DFT results

At the GGA-PBEsol level, Mg_3/θ-TaN(0001):NH (1 ML, on the next N sites) (lowest form found, unreacted with the surface) (remark: the same calculation in r2SCAN+rVV10 missed its lab check; rests on an intact structure that is metastable against reacting with the surface; an idealized termination) shows an energy gain per atom on clustering of isolated adatoms (positive if clustering is favourable) of -0.17 eV, a detachment energy of one atom to an isolated adatom of -0.41 eV, an energy per atom above the bulk-metal reference of 0.19 eV and a per-atom atomisation energy of the adsorbed cluster into gas-phase atoms, leaving the clean slab of 1.53 eV.
At the HSE06+D3(BJ)//r2SCAN+rVV10 level, Co_2 on β-Si3N4(0001) bearing 6.0 Si-H and 6.0 NH groups per nm² (lowest form found, including any reaction with the surface) (remark: the same calculation in r2SCAN+rVV10 missed its lab check; it reacts with the surface, and a lower structure may well be missing) shows an energy gain per atom on clustering of isolated adatoms (positive if clustering is favourable) of 0.37 eV and a per-atom atomisation energy of the adsorbed cluster into gas-phase atoms, leaving the clean slab of 1.51 eV.
According to GGA-PBEsol, Pd_4 cluster on the clean TiC(100) surface (lowest form found, unreacted with the surface) (remark: the same calculation in r2SCAN+rVV10 missed its lab check) has an energy gain per atom on clustering of isolated adatoms (positive if clustering is favourable) of 0.43 eV, a detachment energy of one atom to an isolated adatom of 0.72 eV, an energy per atom above the bulk-metal reference of 0.43 eV, a per-atom atomisation energy of the adsorbed cluster into gas-phase atoms, leaving the clean slab of 4.01 eV and a reaction energy for dissociation into adsorbed fragments of 2 and 2 atoms of 0.77 eV.
At the HSE06+D3(BJ)//r2SCAN+rVV10 level, Zn_2 on α-cristobalite SiO2(101) with 4.9 F/nm² (lowest form found, unreacted with the surface) (remark: the same calculation in r2SCAN+rVV10 missed its lab check) shows an energy gain per atom on clustering of isolated adatoms (positive if clustering is favourable) of 0.02 eV, a detachment energy of one atom to an isolated adatom of 0.04 eV and a per-atom atomisation energy of the adsorbed cluster into gas-phase atoms, leaving the clean slab of 0.26 eV.
At the r2SCAN+rVV10 level, a 6-atom Mn cluster on bare InP(110) (lowest form found, unreacted with the surface) (remark: this method missed its lab check; the intact adatom is only metastable; a larger cell may hold a lower, longer shape; rests on an intact structure that is metastable against reacting with the surface; the flat form isn't level) shows an energy gain per atom on clustering of isolated adatoms (positive if clustering is favourable) of 0.22 eV.
According to RPBE, Re_2 cluster on the clean NiAl(110) surface (lowest form found, unreacted with the surface) (remark: the same calculation in r2SCAN+rVV10 missed its lab check) has an energy gain per atom on clustering of isolated adatoms (positive if clustering is favourable) of 0.80 eV, a detachment energy of one atom to an isolated adatom of 1.60 eV, an energy per atom above the bulk-metal reference of 2.90 eV and a per-atom atomisation energy of the adsorbed cluster into gas-phase atoms, leaving the clean slab of 4.15 eV.
At the rev-vdW-DF2 level, a 5-atom Co cluster on Si(111), with one CH3 on each top Si atom (lowest form found, unreacted with the surface) (remark: the same calculation in r2SCAN+rVV10 missed its lab check; may include a change of the surface itself; an atom lies within the surface; the lowest form lies wholly beneath the top layer; a cluster changed between flat and heaped in this method; the flat form isn't level) shows an energy gain per atom on clustering of isolated adatoms (positive if clustering is favourable) of 0.86 eV, a detachment energy of one atom to an isolated adatom of 1.46 eV, an energy per atom above the bulk-metal reference of 0.70 eV, a per-atom atomisation energy of the adsorbed cluster into gas-phase atoms, leaving the clean slab of 4.47 eV and a reaction energy for dissociation into adsorbed fragments of 3 and 2 atoms of 2.17 eV.
According to GGA-PBEsol, Nb cluster with 4 atoms on Ir(111) (lowest form found, unreacted with the surface) (remark: the same calculation in r2SCAN+rVV10 missed its lab check) has an energy gain per atom on clustering of isolated adatoms (positive if clustering is favourable) of -0.30 eV, a detachment energy of one atom to an isolated adatom of -0.30 eV, an energy per atom above the bulk-metal reference of 0.22 eV and a reaction energy for dissociation into adsorbed fragments of 2 and 2 atoms of -0.21 eV.
At the GGA-PBEsol level, Ru_2 cluster on the clean GaAs(110) surface (lowest form found, including any reaction with the surface) (remark: the same calculation in r2SCAN+rVV10 missed its lab check; an atom lies within the surface; it reacts with the surface, and a lower structure may well be missing) shows an energy gain per atom on clustering of isolated adatoms (positive if clustering is favourable) of 0.75 eV and an energy per atom above the bulk-metal reference of 1.29 eV.
At the r2SCAN+rVV10 level, Re_4 on single-layer MoTe2 (lowest form found, unreacted with the surface) (remark: this method missed its lab check; an atom lies within the surface; includes the cost of raising sunken adatoms to the surface; rests on an intact structure that is metastable against reacting with the surface) shows an energy gain per atom on clustering of isolated adatoms (positive if clustering is favourable) of -0.73 eV and a detachment energy of one atom to an isolated adatom of 0.88 eV.
According to r2SCAN+rVV10, 2-atom iron cluster on an unsupported MoS2 monolayer with one out of 16 upper-layer S atoms missing (lowest form found, unreacted with the surface) (remark: this method missed its lab check; each separated part has a vacancy of its own; its magnetic state differs between methods) has an energy gain per atom on clustering of isolated adatoms (positive if clustering is favourable) of -0.54 eV and a detachment energy of one atom to an isolated adatom of -1.09 eV.
At the GGA-PBEsol level, Sb_2 cluster on the clean MgO(100) surface (lowest form found, unreacted with the surface) (remark: the same calculation in r2SCAN+rVV10 missed its lab check; the flat form isn't level) shows an energy gain per atom on clustering of isolated adatoms (positive if clustering is favourable) of 1.26 eV, a detachment energy of one atom to an isolated adatom of 2.51 eV and a per-atom atomisation energy of the adsorbed cluster into gas-phase atoms, leaving the clean slab of 2.02 eV.
According to r2SCAN+rVV10, Nb_3/TiO2(110) (rutile, clean surface) (lowest form found, unreacted with the surface) (remark: this method missed its lab check; rests on an intact structure that is metastable against reacting with the surface; depends on the slab's thickness) has an energy gain per atom on clustering of isolated adatoms (positive if clustering is favourable) of 0.40 eV, a detachment energy of one atom to an isolated adatom of 0.47 eV, an energy per atom above the bulk-metal reference of 1.63 eV and a per-atom atomisation energy of the adsorbed cluster into gas-phase atoms, leaving the clean slab of 5.13 eV.
According to GGA-PBEsol, Sn_2 adsorbed on C54-phase TiSi2(001), clean surface (lowest form found, unreacted with the surface) (remark: the same calculation in r2SCAN+rVV10 missed its lab check; the thin slab distorts; the surface is metastable, as it has a lower form) has an energy gain per atom on clustering of isolated adatoms (positive if clustering is favourable) of -0.02 eV and a detachment energy of one atom to an isolated adatom of -0.04 eV.
At the GGA-PBEsol level, In_6 on ML 1T-HfS2 (lowest form found, unreacted with the surface) (remark: the same calculation in r2SCAN+rVV10 missed its lab check; a larger cell may hold a lower, longer shape) shows an energy gain per atom on clustering of isolated adatoms (positive if clustering is favourable) of -0.26 eV, a detachment energy of one atom to an isolated adatom of -0.57 eV, a per-atom atomisation energy of the adsorbed cluster into gas-phase atoms, leaving the clean slab of 2.25 eV, a reaction energy for dissociation into adsorbed fragments of 4 and 2 atoms of -0.76 eV and a reaction energy for dissociation into adsorbed fragments of 3 and 3 atoms of -0.83 eV.
According to rev-vdW-DF2, a 2-atom Rh cluster on clean h-La2O3(0001) (lowest form found, unreacted with the surface) (remark: the same calculation in r2SCAN+rVV10 missed its lab check) has an energy gain per atom on clustering of isolated adatoms (positive if clustering is favourable) of 0.52 eV, a detachment energy of one atom to an isolated adatom of 1.04 eV, an energy per atom above the bulk-metal reference of 2.91 eV and a per-atom atomisation energy of the adsorbed cluster into gas-phase atoms, leaving the clean slab of 3.20 eV.
At the GGA-PBEsol level, Nb cluster with 2 atoms on Ag(111) (lowest form found, unreacted with the surface) (remark: the same calculation in r2SCAN+rVV10 missed its lab check) shows an energy gain per atom on clustering of isolated adatoms (positive if clustering is favourable) of 1.85 eV, a detachment energy of one atom to an isolated adatom of 3.71 eV and an energy per atom above the bulk-metal reference of 2.76 eV.
According to GGA-PBEsol, Zn_2/(2×1)-O/W(110) (θ_O = 0.5 ML, O at 3-fold hollow sites) (lowest form found, unreacted with the surface) (remark: the same calculation in r2SCAN+rVV10 missed its lab check) has an energy gain per atom on clustering of isolated adatoms (positive if clustering is favourable) of 0.16 eV, a detachment energy of one atom to an isolated adatom of 0.32 eV, an energy per atom above the bulk-metal reference of 0.34 eV and a per-atom atomisation energy of the adsorbed cluster into gas-phase atoms, leaving the clean slab of 1.24 eV.
At the r2SCAN+rVV10 level, Al_6/F-TiN(111) (full F layer on the next N sites) (lowest form found, unreacted with the surface) (remark: this method missed its lab check; the intact adatom is only metastable; rests on an intact structure that is metastable against reacting with the surface; an idealized termination) shows an energy gain per atom on clustering of isolated adatoms (positive if clustering is favourable) of 1.08 eV.
At the GGA-PBEsol level, Nb_2 on tetragonal W2N (β-Mo2N type), clean (001) surface (lowest form found, unreacted with the surface) (remark: the same calculation in r2SCAN+rVV10 missed its lab check; rests on an intact structure that is metastable against reacting with the surface; the surface is metastable, as it has a lower form) shows an energy gain per atom on clustering of isolated adatoms (positive if clustering is favourable) of 0.25 eV, a detachment energy of one atom to an isolated adatom of 0.50 eV and an energy per atom above the bulk-metal reference of 1.04 eV.
According to GGA-PBEsol, Zn cluster with 4 atoms on Cu(100) (lowest form found, unreacted with the surface) (remark: the same calculation in r2SCAN+rVV10 missed its lab check; a larger cell may hold a lower, longer shape) has an energy gain per atom on clustering of isolated adatoms (positive if clustering is favourable) of 0.11 eV, a detachment energy of one atom to an isolated adatom of 0.12 eV, an energy per atom above the bulk-metal reference of -0.16 eV, a per-atom atomisation energy of the adsorbed cluster into gas-phase atoms, leaving the clean slab of 1.74 eV and a reaction energy for dissociation into adsorbed fragments of 2 and 2 atoms of 0.13 eV.
At the GGA-PBEsol level, a 2-atom Co cluster on clean cubic bixbyite (Ia-3) In2O3(111) (lowest form found, including any reaction with the surface) (remark: the same calculation in r2SCAN+rVV10 missed its lab check; it reacts with the surface, and a lower structure may well be missing) shows an energy gain per atom on clustering of isolated adatoms (positive if clustering is favourable) of 0.01 eV, an energy per atom above the bulk-metal reference of 1.59 eV and a per-atom atomisation energy of the adsorbed cluster into gas-phase atoms, leaving the clean slab of 4.23 eV.
At the r2SCAN+rVV10 level, Zn_6 cluster on the clean ZrN(100) surface (lowest form found, unreacted with the surface) (remark: this method missed its lab check; a larger cell may hold a lower, longer shape; the flat form isn't level) shows an energy gain per atom on clustering of isolated adatoms (positive if clustering is favourable) of 0.35 eV, an energy per atom above the bulk-metal reference of 0.40 eV, a per-atom atomisation energy of the adsorbed cluster into gas-phase atoms, leaving the clean slab of 1.28 eV, a reaction energy for dissociation into adsorbed fragments of 4 and 2 atoms of 0.66 eV and a reaction energy for dissociation into adsorbed fragments of 3 and 3 atoms of 0.97 eV.
According to r2SCAN+rVV10, a 6-atom Mo cluster on monolayer 1T-SnS2 (lowest form found, unreacted with the surface) (remark: this method missed its lab check; rests on an intact structure that is metastable against reacting with the surface) has an energy gain per atom on clustering of isolated adatoms (positive if clustering is favourable) of -0.39 eV.
According to r2SCAN+rVV10, a 2-atom Bi cluster on monolayer MoSe2 (lowest form found, unreacted with the surface) (remark: this method missed its lab check) has an energy gain per atom on clustering of isolated adatoms (positive if clustering is favourable) of 1.01 eV, a detachment energy of one atom to an isolated adatom of 2.01 eV and a per-atom atomisation energy of the adsorbed cluster into gas-phase atoms, leaving the clean slab of 1.34 eV.
According to r2SCAN+rVV10, a 2-atom Al cluster on bare TaC(100) (lowest form found, unreacted with the surface) (remark: this method missed its lab check) has an energy gain per atom on clustering of isolated adatoms (positive if clustering is favourable) of 0.26 eV, a detachment energy of one atom to an isolated adatom of 0.53 eV, an energy per atom above the bulk-metal reference of 0.12 eV and a per-atom atomisation energy of the adsorbed cluster into gas-phase atoms, leaving the clean slab of 3.62 eV.
At the r2SCAN+rVV10 level, Ti_3 adsorbed on bare NiSi(010) in the Pnma setting with b as the shortest cell edge (lowest form found, including any reaction with the surface) (remark: this method missed its lab check; may include a change of the surface itself; it reacts with the surface, and a lower structure may well be missing; the thin slab distorts; the surface is metastable, as it has a lower form) shows an energy gain per atom on clustering of isolated adatoms (positive if clustering is favourable) of 0.24 eV.
According to r2SCAN+rVV10, Pd cluster with 4 atoms on Rh(111) (lowest form found, unreacted with the surface) (remark: this method missed its lab check; a larger cell may hold a lower, longer shape; the slab's magnetism may be an artefact) has an energy gain per atom on clustering of isolated adatoms (positive if clustering is favourable) of 0.33 eV, a detachment energy of one atom to an isolated adatom of 0.53 eV, a per-atom atomisation energy of the adsorbed cluster into gas-phase atoms, leaving the clean slab of 4.04 eV and a reaction energy for dissociation into adsorbed fragments of 2 and 2 atoms of 0.75 eV.
At the rev-vdW-DF2 level, a cluster of 5 Mg atoms on the bare monoclinic HfO2(-111) surface (lowest form found, unreacted with the surface) (remark: the same calculation in r2SCAN+rVV10 missed its lab check; rests on an intact structure that is metastable against reacting with the surface; a cluster changed between flat and heaped in this method) shows an energy gain per atom on clustering of isolated adatoms (positive if clustering is favourable) of 0.22 eV and a detachment energy of one atom to an isolated adatom of 0.44 eV.
According to GGA-PBEsol, Au_3 cluster on the clean RuO2(110) surface (lowest form found, unreacted with the surface) (remark: the same calculation in r2SCAN+rVV10 missed its lab check; the slab's magnetism may be an artefact) has an energy gain per atom on clustering of isolated adatoms (positive if clustering is favourable) of 0.89 eV, a detachment energy of one atom to an isolated adatom of 1.01 eV, an energy per atom above the bulk-metal reference of 0.96 eV and a per-atom atomisation energy of the adsorbed cluster into gas-phase atoms, leaving the clean slab of 2.78 eV.
At the GGA-PBEsol level, Sb_6 on ML 1T-PtSe2 (lowest form found, unreacted with the surface) (remark: the same calculation in r2SCAN+rVV10 missed its lab check; the intact adatom is only metastable; a cluster changed between flat and heaped in this method; the flat form isn't level) shows an energy gain per atom on clustering of isolated adatoms (positive if clustering is favourable) of 1.83 eV and a detachment energy of one atom to an isolated adatom of 2.30 eV.
According to GGA-PBEsol, In_4/(2×1)-O/Mo(110) (θ_O = 0.5 ML, O at 3-fold hollow sites) (lowest form found, unreacted with the surface) (remark: the same calculation in r2SCAN+rVV10 missed its lab check) has an energy gain per atom on clustering of isolated adatoms (positive if clustering is favourable) of 0.06 eV, a detachment energy of one atom to an isolated adatom of -0.09 eV, a per-atom atomisation energy of the adsorbed cluster into gas-phase atoms, leaving the clean slab of 2.78 eV and a reaction energy for dissociation into adsorbed fragments of 2 and 2 atoms of -0.12 eV.